* P on Ni's site in amorphous Ni50Zr50, mean over sites: PBEsol on r²SCAN geometries (remark: the same calculation in r2SCAN missed its lab check; a learned potential made the glass; only 2 sites gave a value; sites were chosen for an easy hop of the host's atom) ΔE_a vs Ni self-diffusion, vacancy hop (barrier difference − binding) 0.52 eV